First-principles data

K₃Al₂As₃ (potassium aluminum arsenide) [P2₁/m] was studied in r2SCAN+rVV10, where its As 4p-band center vs. VBM (occupied states) equals -1.81 eV. LaVO₂(IO₃)₄·H₂O [P2₁] was studied in r2SCAN, where its H 1s electron count per atom (filled states) equals 0.4, its H 1s-band center vs. VBM (occupied states) equals -6.81 eV, its I 5p electron count per atom (filled states) equals 2.2, its I 5p-band center vs. VBM (occupied states) equals -4.85 eV, its O 2p electron count per atom (filled states) equals 4.9 and its O 2p-band center vs. VBM (occupied states) equals -2.14 eV. MgTi2O2(PO4)2 [P21/c] was studied in r2SCAN, where its hole effective mass at 5 degrees from the crystallographic a direction equals 2.0 m₀, its hole effective mass at 5° from the normal to the ab plane equals 5.7 m₀ and its hole effective mass along the b axis equals 5.9 m₀. ErRu₂Ge₂ (erbium ruthenium germanide) [I4/mmm] was studied in r2SCAN, where its C11 equals 239 GPa, its C12 equals 119 GPa, its C13 equals 106 GPa, its C33 equals 232 GPa, its C44 equals 54.4 GPa and its C66 equals 93.2 GPa. Within r2SCAN+U, Fe₄P₃O₁₂ [Cc] is found to have a Fe 3d electron count per atom (filled states) of 6.0, a Fe 3d-band center vs. VBM (occupied states) of -4.68 eV, a P 3p electron count per atom (filled states) of 1.0, a P 3p-band center vs. VBM (occupied states) of -7.15 eV, an O 2p electron count per atom (filled states) of 5.1 and an O 2p-band center vs. VBM (occupied states) of -4.96 eV. Within r2SCAN, Pt₄Ge₂Bi₃ [C2/m] is found to have a Pt–Ge nearest-neighbor distance of 2.49 angstrom and a Pt–Bi nearest-neighbor distance of 2.81 angstrom. Within r2SCAN, Pd2SnSi [Pmn21] is found to have a Pd–Si nearest-neighbor distance of 2.45 angstrom and a Pd–Sn nearest-neighbor distance of 2.71 angstrom. Within r2SCAN, Li₆NdB₃O₉ [P2₁/c] is found to have an average Bader volume of Li of 3.1 Å^3, an average Bader volume of Nd of 15.8 Å^3, an average Bader volume of B of 1.7 Å^3 and an average Bader volume of O of 17.3 Å^3. Y₃Ni₃Zn intermetallic [Cmcm] was studied in r2SCAN, where its product of resistivity and electron mean free path along the least favourable axis equals 34.1 ×10⁻¹⁶ Ω m². K2Ag2NiCl6 [C2/m] was studied in r2SCAN+U+rVV10, where its Ni–Cl nearest-neighbor distance equals 2.40 angstrom, its Ag–Cl nearest-neighbor distance equals 2.46 angstrom and its K–Cl nearest-neighbor distance equals 3.04 angstrom. Within r2SCAN, CsRbAu₂Hg₂ intermetallic [P3̄m1] is found to have a main component Vzz of the EFG tensor at Cs of -4.46 ×10²¹ V/m², an electric field gradient asymmetry η at the cesium nucleus of 0.00, an abs(CQ) for Cs of 0.370 MHz, a highest Cs NQR frequency of 0.079 MHz, a main component Vzz of the EFG tensor at Rb of -0.94 ×10²¹ V/m² and an electric field gradient asymmetry η at the rubidium nucleus of 0.00. Within r2SCAN+rVV10, C₁₂H₁₈Cl₄N₄Zn [P1̄] is found to have a N 2p electron count per atom (filled states) of 3.9, a N 2p-band center vs. VBM (occupied states) of -6.28 eV, a H 1s electron count per atom (filled states) of 0.6, a H 1s-band center vs. VBM (occupied states) of -6.06 eV, a Zn 3d electron count per atom (filled states) of 10 and a Zn 3d-band center vs. VBM (occupied states) of -5.31 eV. Y₂Ru₄IrB₄ (yttrium ruthenium iridium boride) [Fmmm] was studied in r2SCAN, where its lightness in the CIE L*a*b* color space equals 71, its a* coordinate in CIELAB color space equals 2, its b* value equals -2 and its chroma in the CIE L*a*b* colour space equals 3. Within r2SCAN+U, NiFeGaO₄ (nickel iron gallium oxide) [Imma] is found to have a ΔEf of -1.76 eV/atom. Within r2SCAN+rVV10, Fr₂LiEuBr₆ (francium lithium europium bromide) [Fm3̄m] is found to have a main component Vzz of the EFG tensor at Fr of -0.47 ×10²¹ V/m², an electric field gradient asymmetry η at the francium nucleus of 0.00, a main component Vzz of the EFG tensor at Li of 0.00 ×10²¹ V/m², a main component Vzz of the EFG tensor at Br of 10.5 ×10²¹ V/m², an electric field gradient asymmetry η at the bromine nucleus of 0.22 and an abs(CQ) for Br of 78.2 MHz. FeZnAs₂O₇ [P2₁/c] was studied in r2SCAN+U, where its cell volume per atom equals 12.3 Å3/atom. The 121Sb Mössbauer effect in YbSr₂Na₃Sb₂As [Amm2] was studied in r2SCAN+rVV10, where its Sb Mössbauer isomer shift with respect to InSb equals 1.54 mm/s, its nuclear quadrupole coupling constant of antimony equals 0.51 mm/s, its main component Vzz of the EFG tensor at Sb equals -1.17 ×10²¹ V/m² and its electric field gradient asymmetry η at the antimony nucleus equals 0.89. Fr₂NaVF₆ (francium sodium vanadium fluoride) [C2/m] was studied in r2SCAN+U, where its magnitude of the V spin magnetic moment with spin-orbit coupling equals 1.54 Bohr magnetons and its spin contribution to the total magnetic moment with SOC equals 2.00 μB per formula unit. Within r2SCAN+rVV10, Ag₅PSe₄Br₂ [Amm2] is found to have a ΔEf of -0.25 eV/atom. SrIr₂Ga₅ intermetallic [Immm] was studied in r2SCAN, where its ΔEf equals -0.55 eV/atom. RhF₄ (rhodium fluoride) [Cmmm] was studied in HSE06, where its theoretical electronic band gap equals 1.98 eV. Within r2SCAN, BaSrTaN₃ (barium strontium tantalum nitride) [C2/c] is found to have a cell volume per atom of 17.6 Å3/atom. Within r2SCAN+rVV10, Ba₂PbPuS₅ (barium lead plutonium sulfide) [Cmc2₁] is found to have a Pu 5f electron count per atom (filled states) of 5.1, an occupied Pu 5f band center relative to the Fermi level of -1.59 eV, a S 3p electron count per atom (filled states) of 4.9 and an occupied S 3p band center relative to the Fermi level of -2.51 eV. CsFeBr₄ (cesium iron bromide) [Pnma] was studied in r2SCAN+U+rVV10, where its hole effective mass along the b axis equals 0.62 m₀ and its hole mass along the a-axis equals 7.1 m₀.